Calculated properties

- amorphous SiO2 with 4.1 OH/nm², trichloro(cyclopentadienyl)hafnium adsorbed, 1.45 nm² supercell, gas pressure 10 Pa: transition-state theory on rev-vdW-DF2//r²SCAN+rVV10 (remark: not checked against measurements; one patch of a glass that a learned potential made; the slab has a lower form) log10(θ) at adsorption-desorption equilibrium for the intact molecule, 250 °C, reactions ignored -7.9